Computed values

the reaction SiI2N(C(CH3)(NCH3))(CH3)* → SiIN(C(CH3)(NCH3))(CH3)* + I* on Co/Si-terminated CoSi(100) was studied in harmonic transition-state theory on optB88-vdW//rev-vdW-DF2 (remark: the same calculation in rev-vdW-DF2 missed its lab check on barriers; an adsorbate has partly split; close to its periodic image, so may depend on the cell's size; the saddle has no imaginary mode on a rigid slab), where its log10(k_rev/s⁻¹) at 300 °C, per site at unit coverages equals 9.2.
the reaction Al(Me-amd)(CH3)2* → Al(Me-amd)(CH3)* + CH3* on Ru(0001) (Me-amd: N,N'-dimethylacetamidinate) was studied in harmonic transition-state theory on rev-vdW-DF2 (remark: this method missed its lab check on barriers), where its log10(k_rev/s⁻¹) at 300 °C, per site at unit coverages equals 7.0 and its log₁₀ of the surface reaction probability per collision from the gas phase at 300 °C equals 0.0.
the reaction SiH3N(C(CH3)(NCH3))(CH3)* → Me-amd* + SiH3* on Sc/Si-terminated ScSi(010) (axes c < a < b) (Me-amd: N,N'-dimethylacetamidinate) was studied in harmonic transition-state theory on RPBE//rev-vdW-DF2 (remark: the program warned about an electronic state; it probably has a faster way to split), where its log10(k_rev/s⁻¹) at 300 °C, per site at unit coverages equals -0.9.
the reaction RhO(Cp)* → RhO* + (Cp)* on Rh(211) was studied in harmonic transition-state theory on RPBE//rev-vdW-DF2 (remark: the saddle has no imaginary mode on a rigid slab), where its log10(k_rev/s⁻¹) at 300 °C, per site at unit coverages equals 10.2.